First-principles data

DFT (PBEsol) run on cubic lithium iodide(0 0 1) surface, 8.9 Å thick finished: VBM depth below vacuum = 6.02 eV [experimental value: LiI (Fm-3m): ionisation energy = 7.3 eV (photoemission threshold)]
SevenNet-l3i5 (machine-learned potential) run on PtNiCuAl2 [P3m1, No. 156], neutral Pt vacancy defect (v_Pt), supercell size: 30 atoms, reference: pure elements finished: formation energy = 2.06 eV
r2SCAN+D3(BJ) run on GaAl2PAs2 [Pm], neutral P interstitial, 24-atom cell (remark: doubtful: the moment doesn't fit the electron count, so bands are partly filled on this k-mesh) finished: net spin magnetic moment per cell = 0.877 μB, highest spin moment of any atom = 0.124 μB
PBEsol+D3 run on PbSiCS [R3m, No. 160], free-standing 2D crystal, 1L finished: E_form = 0.47 eV per atom
rVV10 run on beta-anhydrous magnesium chloride, free-standing 2D crystal, 3-layer finished: average nearest-neighbor distance = 2.522 Å, geometric thickness (center to center of the outermost atoms) = 14.37 Å, mean spacing of neighbouring layers = 5.803 Å
PET-OMat-S (machine-learned potential) run on rocksalt stannous selenide(1 1 0) surface [Fm-3m, No. 225], 6.4 Å thick finished: surface energy = 0.46 J/m^2
PET-OMat-S (machine-learned potential) run on chalcopyrite AgAlSe2 [I-42d], neutral Ag vacancy, 32-atom cell, from the pure elements finished: formation energy = 0.35 eV
DFT (r2SCAN) run on rutile HfO2 [P42/mnm], F substituting for O, 12.5% F finished: unit cell dimension a = 4.888 Å, lattice constant c = 3.194 Å, mean dopant–neighbour distance over the 3 closest atoms = 2.288 Å, lattice volume change on a per-atom basis = 2.552 %
DFT (PBEsol) run on ordered Cd0.5Hg0.5Se0.5Te0.5 [Pmm2, No. 25], Te-site Br (Br_Te), dopant: Br, 12.5% finished: calculated energy gap between occupied and unoccupied states = 0.000 eV
DFT (PBEsol) run on Ru2B3(10-10) surface [P63/mmc, No. 194], 10.0 Å thick finished: N(E) within ~0.2 eV of E_F = 0.330 states/eV per atom
RPBE run on Cu2HfP2(10-11) surface [P-3m1, No. 164], 8.6 Å thick finished: N(E) within ~0.2 eV of E_F = 0.429 states/eV per atom
DFT (LDA) run on ordered Ba2ScTa0.5Nb0.5O6 [I4/mmm, No. 139] (remark: doubtful) finished: direction-averaged hole mass m_h (harmonic mean) = 1.666 m0
DFT (r2SCAN) run on silver(I) perrhenate (AgReO4) [I41/a, No. 88], (0 0 1) slab, 5.8 Å thick finished: average nearest-neighbor distance = 1.861 Å, film thickness measured between the outermost atomic centers = 4.957 Å, shortest interatomic contact = 1.731 Å
DFT (PBE) run on ScAg, (110) surface slab, approximately 7 Å thick finished: N(E) within ~0.2 eV of E_F = 1.227 states/eV per atom
vdW-DF-cx run on GaBNSb [Pmn21, No. 31] finished: N(E) within ~0.4 eV of E_F = 0.099 states/eV per atom
PBE+D2 run on ilmenite-type LiNbO3 [R-3], (0001) surface, 14.2 Å film (remark: doubtful: it includes the strain energy of another functional's geometry) finished: surface energy = 0.57 J/m^2
DFT (PBEsol) run on Pt3Au(0 0 1) surface [C2/c, No. 15], 9.1 Å thick finished: surface energy = 1.61 J/m^2
DFT (PBE) run on NbWS4, neutral W-on-Nb antisite in a sheet, 36-atom cell finished: N(E) within ~0.4 eV of E_F = 0.377 states/eV per atom
DFT (LDA) run on ZnSiN2 [P21/c] (remark: doubtful) finished: direction-averaged hole mass m_h (harmonic mean) = 1.213 m0
DFT (PBE) run on TaVN2 [P321, No. 150] finished: N(E) within ~0.4 eV of E_F = 0.240 states/eV per atom
rev-vdW-DF2 run on Mo3ReS8 [Pmm2, No. 25], S-site As (As_S) (site 3 of 4), dopant: As, 6.25% (remark: doubtful: the average over energy may be far from the value at the Fermi level itself, and can even change the other way) finished: N(E) within ~0.4 eV of E_F = 0.286 states/eV per atom
DFT (PBEsol) run on Pb2CGe(11-20) surface [R3m, No. 160], 6.1 Å thick finished: average nearest-neighbor distance = 2.184 Å, film thickness measured between the outermost atomic centers = 5.424 Å, shortest interatomic contact = 1.305 Å
DFT (r2SCAN) run on WTiSi2 [P-6m2, No. 187], W-site Mo (Mo_W), substitution level 1/9 finished: N(E) within ~0.4 eV of E_F = 0.466 states/eV per atom
r2SCAN+rVV10 run on SiGe11 [P3m1, No. 156], Si-site In (In_Si), substitution level 1/4 (remark: doubtful) finished: net spin magnetic moment per cell = 0.353 μB, highest spin moment of any atom = 0.022 μB
DFT (PBE) run on chalcopyrite-type LiPN2(1 1 0) surface, 9.7 Å thick finished: surface energy = 1.84 J/m^2
DFT (PBE) run on SiSeS, free-standing 2D crystal finished: average nearest-neighbor distance = 2.199 Å, geometric thickness (center to center of the outermost atoms) = 3.240 Å, unit cell dimension a = 6.119 Å, unit cell dimension b = 8.297 Å, average nearest-neighbor distance around S (CN = 2) = 2.158 Å, average nearest-neighbor distance around Se (CN = 2) = 2.298 Å
DFT (PBE) run on L21 FeCo2In(1 1 0) surface, 4.2 Å thick (remark: doubtful: it includes the strain energy of another functional's geometry) finished: surface energy = 1.72 J/m^2
DFT (LDA) run on ordered Ga0.5Al0.5As0.5Sb0.5 [R3m, No. 160], Al-site Ge (Ge_Al), substitution level 1/7 (remark: doubtful: it includes the strain energy of another functional's geometry) finished: energy of substitution = 1.47 eV
DFT (r2SCAN) run on Si2GeSn [R3m], (11-20) surface, 6.1 Å film, hydrogen-capped finished: electron affinity χ = 3.24 eV
vdW-DF-cx run on indium(II) telluride (InTe) [R3m, No. 160], free-standing 2D crystal, 2-layer (remark: doubtful) finished: electron affinity χ = 4.23 eV
DFT (r2SCAN) run on SnGeO4 [I41/a], (001) surface, 10.7 Å film finished: calculated direct band gap = 1.990 eV
rev-vdW-DF2 run on GeSb2S2Te2 [R3m, No. 160], free-standing 2D crystal, 2-layer finished: calculated electronic band gap = 0.00 eV